- Ba3Ru2O7 (space group I4/mmm): PBEsol spin polarization around the Fermi energy -6.75 %
- Co (space group Im-3m, #229): LDA (remark: doubtful) spin polarization around the Fermi energy -79.24 %
- Na<sub>2</sub>CrFeF<sub>6</sub> (space group C2/m, #12), -2% equibiaxial strain in (001): PBE spin polarization around the Fermi energy -15.08 %, maximum local spin moment 3.259 μB, elastic strain energy 3.202 meV/atom, mean in-plane normal stress in the tension-positive convention -2.055 GPa
- BaSrRu2O6 (space group P4/mmm), -3% biaxial strain in the (001) plane: WC (remark: doubtful) spin polarization around the Fermi energy 11.40 %, maximum local spin moment 0.816 μB
- RuCo (space group R-3m): PBEsol (remark: not the ground state; doubtful) spin polarization around the Fermi energy 3.47 %, maximum local spin moment 0.618 μB
- K<sub>4</sub>CuAs<sub>2</sub> (space group R-3m, #166): PBEsol spin polarization around the Fermi energy -32.57 %, maximum local spin moment 0.156 μB
- Mn2FeCo (space group Immm), +2.4% biaxial strain in the (001) plane: PBEsol spin polarization around the Fermi energy 38.67 %, mean in-plane normal stress in the tension-positive convention 9.142 GPa
- SrCaMn<sub>2</sub>Bi<sub>4</sub> (space group P4mm, #99), uniaxially strained by -2.4% along [100]: PBE (remark: not the ground state) spin polarization around the Fermi energy -28.32 %, maximum local spin moment 3.782 μB, elastic strain energy 3.056 meV/atom, tension-positive uniaxial stress -1.279 GPa
- Hf<sub>2</sub>VN<sub>3</sub> (space group I4/mmm, #139): r2SCAN spin polarization around the Fermi energy 36.03 %, maximum local spin moment 1.997 μB
- C14 HfFe<sub>2</sub>, uniaxially strained by +2.25% along [0001]: PBE spin polarization around the Fermi energy -6.73 %, maximum local spin moment 1.846 μB, elastic strain energy 4.948 meV/atom, tension-positive uniaxial stress 5.033 GPa
- LaBiFe2O6 (space group R32), at 7.5 GPa: PBEsol spin polarization around the Fermi energy -63.92 %, maximum local spin moment 2.451 μB
- Mn2NCl (space group R-3m): PBE (remark: not the ground state; doubtful) spin polarization around the Fermi energy 12.41 %